DFT results

Q: What does r2SCAN, with independent particles give for Ba2 Si1 Zn3 (Fmmm)?
A: The film's extinction coefficient k at 193 nm is 1.69 and the film's refractive index n at 193 nm is 0.91.

Task: estimate the r2SCAN+D4 result for Bi1 Cd1 Cl1 O2 (P2_1/m) (remark: without LO-TO splitting).
Answer: highest zone-center phonon 570 cm⁻¹

Task: estimate the DFT (r2SCAN) result for In3 Ru1 Y4 (P4/mmm).
Answer: volume 24.7 Å³ per atom

Task: estimate the DFT (r2SCAN) result for RaCa2O3 (P-3m1).
Answer: bulk modulus 93 GPa

Q: What does DD-RSH-CAM with spin-orbit coupling give for KNaLaTaO5 (P4/nmm)?
A: The calculated excess of the least direct gap over the band gap by DD-RSH-CAM is 0.07 eV.

Task: estimate the r2SCAN+U result for the (221) Ni1 O4 S1 surface (Cmcm).
Answer: surface energy 0.83 J/m²

Task: estimate the G0W0@r2SCAN result for N4 Y3 Zr1 (R-3m).
Answer: lifetime of electrons at 2 eV by G0W0 4.8 fs, inelastic mean free path of electrons at 2 eV by G0W0 3.5 nm, inelastic mean free path of electrons at 5 eV by G0W0 1.1 nm, lifetime of holes at 2 eV by G0W0 30.3 fs and inelastic mean free path of holes at 2 eV by G0W0 9.1 nm

Q: What does DFT (r2SCAN) give for Pd1 Sr1 Y1 (P2_1/c)?
A: The ratio of the second-greatest to the greatest of the three principal plasma energies is 0.84, the share of sunlight that a flat surface absorbs is 44 %, the transmittance of daylight through a film 10 nm thick is 39 %, the plasmonic quality −ε1/ε2 at 633 nm is 0.51, the reflectance at 633 nm is 60 % and the contrast of the reflectance between polarisations at 633 nm is 6 points.